Computed values

According to rev-vdW-DF2, adsorbed AlHF on Al-terminated NiAl(100) has a shortest aluminum-aluminum bond from adsorbate to surface of 2.67 angstrom, a smallest bond length between H of the adsorbate and Al of the surface of 1.70 angstrom, an Al–F bond distance in the adsorbate of 1.67 angstrom and an Al–H bond distance in the adsorbate of 1.80 angstrom.